formula & symmetry & system & method & result \\
\hline
ordered Nb₀.₁₂₅Ta₀.₈₇₅ & P4/mmm, #123 & - & r2SCAN+rVV10 & DOS near EF (about ±0.2 eV) 1.304 states/eV per atom \\
ordered ZnZr₀.₅Ti₀.₅ & P4mm, #99 & on the lattice of Mg2ZrTi & r2SCAN+rVV10 & DOS near EF (about ±0.2 eV) 0.701 states/eV per atom; Fermi velocity averaged over the Fermi surface 3.845 10⁵ m/s \\